DFT results

AlN in P63mc, #186, cleavage fracture on a (10-10) plane decorated with B_Al substitutional defects, wurtzite phase, B areal density 1.62 nm⁻² (1 per 4 in-plane primitive cells), neutral supercell, cleavage plane between atomic layers separated by 1.79 Å, mixed Al/N termination on each side, B in the uncleaved crystal
functional: r2SCAN meta-GGA
Bader charge of B: 2.16 e
shortest B-N distance: 1.666 Å
expansion normal to the sheet: -0.09 Å

h-BN in P63/mmc, #194, N vacancy, at the measured lattice, charge +1, atom: B with 2 N at 1.41 to 1.42 Å, 1.5 Å from the defect
functional: r2SCAN meta-GGA
remark: the vacancy's electrons may be shared out unevenly
Bader charge of B (ground state): 1.70 e
change in the Bader charge of B (from the perfect crystal): -0.52 e

Al in Fm-3m, #225, interstitial B atom, lowest-energy site, B coordinated by 6 Al
functional: r2SCAN meta-GGA
Bader charge of B: -3.57 e
Bader volume of B: 22.1 Å³